First-principles data

K4CrPtF12 (R-3m, #166) ((0001) biaxial strain, ε = +0.5%) was studied in r²SCAN, where its largest single-site spin moment (m_max) equals 1.650 Bohr magnetons, its strain energy E_s equals 0.097 meV per atom and its avg. in-plane stress (+ = tension) equals 0.178 GPa.